First-principles data

tetragonal Pt2SnSrZn in I-4m2, No. 119 was studied in DFT-r2SCAN, where its energy of formation equals -0.77 eV per atom.
Within DFT-PBEsol, Ga5Al2P4As3 in R3m is found to have a mean electron mass of 0.11 electron masses.
Within DFT-HSE06, tetragonal AlGa2Mo in I4/mmm, No. 139 is found to have a calculated band gap of 0.00 eV.
cubic BiInSn in F-43m, No. 216 was studied in DFT-HSE06, where its lowest optical phonon at the zone centre (negative if imaginary) equals 69.66 cm⁻¹.
Within DFT-PBEsol, trigonal CNSb2Ti4 in P-3m1, No. 164 is found to have a volume of 14.3 Å³ per atom.
Within vdW-DF-cx, hexagonal CuSn in P6/mmm, No. 191 is found to have an energy of formation of 0.04 eV per atom.
tetragonal CaMgSe2 in P4/mmm, No. 123 was studied in DFT-r2SCAN, where its lattice constant a equals 4.053 Å, its lattice constant c equals 5.736 Å, its density equals 3.917 g/cm³ and its mean distance to the nearest neighbour equals 2.866 Å.
tetragonal Cu8Ru in I4/mmm, No. 139 (at a pressure of 9 GPa) was studied in DFT-HSE06, where its volume equals 11.5 Å³ per atom.
Within PET-OMAD-S (machine-learned potential), LaBiO2S in P3m1 is found to have a bulk modulus of 90 GPa.
tetragonal IrScZn2 in I4/mmm, No. 139 was studied in PET-OMAD-S (machine-learned potential) (remark: without LO-TO splitting), where its top optical phonon equals 284 cm⁻¹.
Within DFT-r2SCAN, rhombohedral F6MnW in R-3, No. 148 is found to have an energy of formation of -2.70 eV per atom.
Within DFT-HSE06, orthorhombic Ag3AuTe2Y4 in Imm2, No. 44 is found to have a volume of 26.7 Å³ per atom.